Simulation summary

Q: What does HSE06 give for a Rh substitutional on Mg (Rh_Mg) in MgZn3Se4 (P-43m, #215) (ordered alloy)?
A: The nearest-neighbour Rh–Se distance, charge state +2 is 2.37 Å, the off-center distance of the Rh dopant, charge state +2 is 0.11 Å, the nearest-neighbour Rh–Se distance, charge state +1 is 2.43 Å, the off-center distance of the Rh dopant, charge state +1 is 0.01 Å, the nearest-neighbour Rh–Se distance, charge state 0 is 2.50 Å and the off-center distance of the Rh dopant, charge state 0 is 0.00 Å.